DFT results

Task: estimate the r2SCAN result for a substitutional cadmium impurity at the titanium site in cubic perovskite SrTiO<sub>3</sub> (remark: this charge state isn't settled).
Answer: distance from the Cd atom to its nearest neighbour, O (charge +1) 2.06 Å and displacement of the Cd atom from the lattice site (charge +1) 0.13 Å